When the Si_B-V_B associate in cubic boron nitride (BN) (space group F-43m, no. 216) (charge 0, spin 1, about Cs symmetry, nucleus: B with 4 N at 1.52 to 1.59 Å, 3.06 Å from the atom with the most spin, mean of 2 alike) is calculated with DD-PBE0 on HSE06 geometries, the isotropic hyperfine parameter a for ¹¹B is -5.85 MHz, the b(¹¹B) (A∥ = a + 2b) is 1.26 MHz, the C_Q(¹¹B) is -0.49 MHz and the atomic spin population (Voronoi partitioning) is -0.001 electrons.